[LAK with a full core hole on r²SCAN geometries] a-In–Ga–Zn–O with cation ratio In:Ga:Zn = 2:1:2, O atom (of those within 4 Å) whose 1s level changes most at an O vacancy (charge 0) (remark: such values missed their lab check; a learned potential made the glass; some sites may ionize in a larger cell; some sites include a lasting rearrangement of the glass): shift of the centroid of the O K-edge absorption (relative to the same atom without the defect, mean over 27 sites) = -0.01 eV, shift of the centroid of the O K-edge absorption (relative to the same atom without the defect, lowest of 27 sites) = -0.40 eV, shift of the centroid of the O K-edge absorption (relative to the same atom without the defect, highest of 27 sites) = 0.44 eV, scatter (1σ) of the shift of the centroid of the O K-edge absorption (over 27 sites) = 0.19 eV, shift of the centroid of the O K-edge absorption (relative to the same atom without the defect, mean over the 5 sites where it's bonded to 2 In, 1 Ga and 1 Zn) = -0.13 eV
[r²SCAN with a full core hole] indium zinc oxide (amorphous, 1 In per 2 Zn), hydroxyl's O at interstitial H (charge +1) (remark: such values missed their lab check; a learned potential made the glass; some sites aren't minima in HSE06; some sites include a lasting rearrangement of the glass): shift of the centroid of the O K-edge absorption (relative to the same atom without the defect, mean over the 9 sites where it's bonded to 1 In and 2 Zn) = 0.95 eV, shift of the centroid of the O K-edge absorption (relative to the same atom without the defect, mean over the 6 sites where it's bonded to 3 Zn) = 1.07 eV
[r²SCAN with a full core hole] amorphous In-Ga-Zn oxide (In:Ga:Zn = 10:1:1), O atom (of those within 4 Å) whose 1s level changes most at an O vacancy (charge +2) (remark: such values missed their lab check; a learned potential made the glass; some sites aren't minima in HSE06; some sites include a lasting rearrangement of the glass): shift of the centroid of the O K-edge absorption (relative to the same atom without the defect, mean over 33 sites) = -0.12 eV, shift of the centroid of the O K-edge absorption (relative to the same atom without the defect, lowest of 33 sites) = -0.87 eV, shift of the centroid of the O K-edge absorption (relative to the same atom without the defect, highest of 33 sites) = 0.74 eV, scatter (1σ) of the shift of the centroid of the O K-edge absorption (over 33 sites) = 0.30 eV, shift of the centroid of the O K-edge absorption (relative to the same atom without the defect, mean over the 3 sites where it's bonded to 2 In, 1 Ga and 1 Zn) = -0.39 eV, shift of the centroid of the O K-edge absorption (relative to the same atom without the defect, mean over the 6 sites where it's bonded to 3 In) = 0.08 eV
[LAK with a full core hole on r²SCAN geometries] amorphous In-Ga-Zn oxide (In:Ga:Zn = 3:1:2), O atom (of those within 4 Å) whose 1s level changes most at an O vacancy (charge +2) (remark: such values missed their lab check; a learned potential made the glass; some sites aren't minima in HSE06; some sites include a lasting rearrangement of the glass): shift of the centroid of the O K-edge absorption (relative to the same atom without the defect, mean over the 3 sites where it's bonded to 3 In) = 0.03 eV, shift of the centroid of the O K-edge absorption (relative to the same atom without the defect, mean over the 3 sites where it's bonded to 1 In, 1 Ga and 1 Zn) = -0.35 eV